First-principles data

ZrMo4, (100) film, about 7 Å thick ({210} on the underlying cubic axes), with W for the outermost Mo
functional: HSE06
calculated electronic band gap: 0.00 eV

orthorhombic CdS$_{3}$Sn$_{2}$ in Imm2, No. 44, neutral missing S atom (4-fold site), 30-atom cell, from the pure elements
functional: LDA
remark: doubtful: it includes the strain energy of another functional's geometry
ΔE$_{f}$: 2.33 eV

La2Cu4GeSb3 in P-4m2
functional: HSE06
calculated electronic band gap: 0.00 eV

tetragonal BaCoGe$_{2}$Rh in I$\bar{4}$m2, No. 119
functional: LDA
remark: doubtful: it includes the strain energy of another functional's geometry
ΔH$_{f}$: -0.59 eV atom⁻¹

W4STe7 in Pm, As substituting for Te (site 6 of 7), 1 in 14
functional: r2SCAN+rVV10
lattice parameter along the a axis: 6.029 angstrom
b-axis lattice constant: 3.479 angstrom
lattice parameter c: 13.97 angstrom
average of the 3 shortest interatomic distances from the doping site: 2.558 angstrom
relative change in volume per atom: -1.641 %

AgCd2AlS4 in I-42m, (100) surface, 11.5 Å film
functional: HSE06
electron affinity (EA): 4.72 eV

SnGe2C in P-6m2, neutral Ge vacancy (next to 4 Ge), 32-atom cell
functional: r²SCAN
calculated E$_{gap}$ (HOMO-LUMO): 0.000 eV

Pt2Te in P63/mmc, (0001) surface, 4.3 Å film
functional: HSE06
remark: doubtful
E$_{vac}$ − E$_{F}$: 4.78 eV

orthorhombic Au$_{8}$HfSc$_{5}$ in Cmmm, No. 65
functional: r²SCAN
ρ: 12.13 g/cm^3
mean nearest-neighbour distance: 2.816 angstrom
lattice parameter along the a axis: 5.060 angstrom
b-axis lattice constant: 21.16 angstrom
lattice parameter c: 5.060 angstrom
mean bond length at the Sc site for 5-fold coordination: 2.823 angstrom

tetragonal NbSe$_{4}$Ta$_{4}$ in I4/m, No. 87
functional: SCAN+rVV10
remark: doubtful: it includes the strain energy of another functional's geometry
enthalpy of mixing ΔH$_{mix}$ from the I4/m end members Nb$_{5}$Se$_{4}$ and Ta$_{5}$Se$_{4}$: 25.65 meV per atom

AgNiS2 in P63/mmc, (11-20) surface, 8.3 Å film
functional: SG4
electronic density of states near the Fermi level (within about 0.2 eV): 0.528 states/eV per atom

rhombohedral ClCsF$_{6}$(11$\bar{2}$0) surface in R$\bar{3}$, No. 148, 3.9 Å film
functional: r2SCAN+SOC
ionisation energy: 8.03 eV

orthorhombic CdCuTi4 in Pmmn, no. 59
functional: PBEsol
transverse sound velocity v$_{t}$ of the polycrystalline aggregate: 2.610 km s⁻¹
θ$_{D}$ from the mean sound velocity: 344.8 K

tetragonal CdK$_{2}$SiTe$_{4}$(1 0 0) surface in I$\bar{4}$2m, No. 121, 8.5 Å film
functional: LDA
electron affinity (EA): 3.93 eV

tetragonal Rh$_{2}$Sn$_{2}$Sr(1 0 1) surface in I4/mmm, No. 139, 8.2 Å film
functional: r²SCAN
specific surface energy: 1.17 J/m2

tetragonal CrTa$_{2}$(0 0 1) surface in I4/mmm, No. 139, 4.8 Å film
functional: PBEsol
specific surface energy: 2.87 J/m2

Ga3BN2As2 in Cm, neutral Ga vacancy (site 3 of 3), 32-atom cell, from the pure elements
functional: r²SCAN
ΔE$_{f}$: 1.02 eV

tetragonal Ca$_{3}$Se$_{4}$Sn(1 1 0) surface in P4/mmm, No. 123, 5.9 Å film
functional: HSE06
calculated electronic band gap: 2.28 eV

tetragonal AuTi$_{2}$V in P4$_{2}$/mmc, No. 131, Zr on the Ti site, 1 in 16
functional: r²SCAN
lattice parameter along the a axis: 5.024 angstrom
lattice parameter c: 5.003 angstrom
average of the 14 shortest interatomic distances from the doping site: 2.953 angstrom
relative change in volume per atom: 1.246 %

trigonal Al$_{2}$As$_{3}$In$_{2}$P(11$\bar{2}$0) surface in P3m1, No. 156, 8.2 Å film
functional: r²SCAN
electron affinity (EA): 3.64 eV

Pb3Sn2Se4Te in Cm
functional: WC
remark: doubtful: the cell's symmetry or starting geometry may have kept it from a lower structure
calculated E$_{gap}$ (HOMO-LUMO): 0.076 eV

trigonal CoCuIrRh in P3m1, No. 156, Mn on the Co site, 1 in 9
functional: BEEF-vdW
electronic density of states near the Fermi level (within about 0.4 eV): 1.001 states/eV per atom
electron spin polarization in an energy window around E$_{F}$: 5.17 %
M$_{tot}$ per cell: 25.16 μ_B
maximum atom-resolved spin moment: 2.340 μ_B

tetragonal AgAl$_{3}$Cu in I4mm, No. 107
functional: EAM (force field)
elastic stiffness constant C$_{44}$: 41.37 GPa
polycrystalline Poisson's ratio ν (Hill average): 0.354

monoclinic MoB (molybdenum monoboride) in C2/c, No. 15, Co on the Mo site, 1 in 14
functional: LDA (VWN)
electronic density of states near the Fermi level (within about 0.4 eV): 0.471 states/eV per atom